Computed values

Formula	Space group	System	Theory	Remark	Result	experiment
Ir2ZnSi2	P-3m1	-	GGA-PBE	-	a-axis lattice constant 4.001 Å; unit cell dimension c 5.495 Å	-
trigonal Hf3CN2	P-3m1, no. 164	-	LDA	-	a-axis lattice constant 3.189 Å; unit cell dimension c 7.789 Å	-
Co2NiSi6	I4/mmm	neutral Si vacancy (next to 4 Co), 45-atom cell, from the pure elements	MACE-MPA-0 (machine-learned potential)	-	energy of formation 2.00 eV	-
B2 AlCo	Pm-3m	-	r²SCAN	-	Voigt–Reuss–Hill shear modulus 139.2 GPa; modulus of elasticity (Hill average) 338.7 GPa; second-order elastic constant C11 344.6 GPa; second-order elastic constant C12 125.8 GPa; second-order elastic constant C44 163.7 GPa; ν (Hill average) 0.216	Young's modulus 294 GPa (B2)
orthorhombic TaNbO5	Pmc21, no. 26	nitrogen incorporated on the oxygen sublattice (site 1 of 5), 10% N substitution	BLYP	-	net μ_spin per cell 1 Bohr magnetons; maximum local spin moment 0.538 Bohr magnetons	-
hexagonal NaSnN	P63mc, no. 186	(11-20) surface, slab thickness = 8.3 Å	HSE06@PBE	-	calculated minimum direct band gap 1.201 eV	-
trigonal potassium aluminium molybdate	P-3m1, no. 164	(10-10) surface, slab thickness = 4.9 Å	GGA-PBEsol	-	VBM depth below vacuum 6.27 eV	-
cuprite red copper oxide	-	manganese incorporated on the copper sublattice, 1/16 substitution	PBE+U	doubtful: the moment doesn't fit the electron count, so bands are partly filled on this k-mesh	net μ_spin per cell 4.405 Bohr magnetons; maximum local spin moment 4.373 Bohr magnetons	-